Simulation summary

Q: What does ωB97X-D3(BJ) give for the gas-phase proton-transfer reaction HfH2(CH3O)2 + H2 → HfH3(CH3O) + CH3OH?
A: The entropy of the singlet transition state relative to the separated reactants at 298 K and 1 bar is -129.2 J/(mol K) and the ZPE(TS) − ΣZPE(isolated reactants) for the singlet path is 11.7 kJ/mol.

Q: What does ωB97X-D3(BJ) give for the ligand-exchange pathway from SiH3I + BH3 to SiH4 + BH2I in the gas phase?
A: The entropy of the singlet transition state relative to the separated reactants at 298 K and 1 bar is -138.5 J/(mol K) and the ZPE(TS) − ΣZPE(isolated reactants) for the singlet path is 13.5 kJ/mol.

Q: What does ωB97X-D3(BJ) give for the gas-phase proton-transfer reaction B(CH3)3 + N2H4 → B(CH3)2(NHNH2) + CH4?
A: The entropy of the singlet transition state relative to the separated reactants at 298 K and 1 bar is -177.8 J/(mol K) and the ZPE(TS) − ΣZPE(isolated reactants) for the singlet path is 1.4 kJ/mol.

Q: What does ωB97X-D3(BJ) give for the gas-phase protolysis NiCp2 + CH3C(O)OH → Ni(CH3C(O)O)Cp + CpH?
A: The entropy change from separated reactants to the triplet-path TS at 298 K and 1 bar is -142.9 J/(mol K) and the change in zero-point energy on going from the free reactants to the triplet transition state is -12.5 kJ/mol.